Formula & Symmetry & Theory & K0 [GPa] \\
\hline
copper titanium sulfide (CuTi2S4) & R-3m & r2SCAN meta-GGA & 97 \\
Na2Zn2S3 & P21/c & r2SCAN meta-GGA & 42 \\
titanium gallium carbide (Ti3GaC) & Cmcm & GGA-PBEsol & 158 \\
GdO6SbSn & P312 & r2SCAN meta-GGA & 153 \\